NdRu3Ga6 in P6/mmm by the learned potential PET-OMat, at its own relaxed structure and not DFT's → volume, as a learned potential alone relaxes it 16.97 Å³ per atom, formation energy, as a learned potential alone relaxes it -0.290 eV per atom, energy above rivals, as a learned potential alone relaxes it 155 meV per atom
Na2AgCl3 in R-3m by the learned potential PET-MAD, at its own relaxed structure and not DFT's → volume, as a learned potential alone relaxes it 21.92 Å³ per atom, formation energy, as a learned potential alone relaxes it -1.595 eV per atom, energy above rivals, as a learned potential alone relaxes it 25 meV per atom
La4Sn9Ge in Amm2 by a learned potential, which relaxed it where DFT didn't → volume, as a learned potential alone relaxes it 26.94 Å³ per atom, formation energy, as a learned potential alone relaxes it -0.673 eV per atom, energy above rivals, as a learned potential alone relaxes it 20 meV per atom
Li5Sc2Nb2C3 in P-3m1 by a learned potential, which relaxed it where DFT didn't → volume, as a learned potential alone relaxes it 16.96 Å³ per atom, formation energy, as a learned potential alone relaxes it -0.386 eV per atom, energy above rivals, as a learned potential alone relaxes it 52 meV per atom
Ba3Pb3V4O16 in P1 by a learned potential, which relaxed it where DFT didn't → volume, as a learned potential alone relaxes it 15.25 Å³ per atom, formation energy, as a learned potential alone relaxes it -2.503 eV per atom, energy above rivals, as a learned potential alone relaxes it 10 meV per atom
LiCo5Ge6 in P6/mmm by a learned potential, which relaxed it where DFT didn't → volume, as a learned potential alone relaxes it 13.98 Å³ per atom, formation energy, as a learned potential alone relaxes it 0.089 eV per atom, energy above rivals, as a learned potential alone relaxes it 346 meV per atom
BaGe2 in C2 by a learned potential, which relaxed it where DFT didn't → volume, as a learned potential alone relaxes it 29.88 Å³ per atom, formation energy, as a learned potential alone relaxes it -0.472 eV per atom, energy above rivals, as a learned potential alone relaxes it 111 meV per atom
YCo9B2 in P6/mmm by a learned potential, which relaxed it where DFT didn't → volume, as a learned potential alone relaxes it 11.33 Å³ per atom, formation energy, as a learned potential alone relaxes it -0.074 eV per atom, energy above rivals, as a learned potential alone relaxes it 162 meV per atom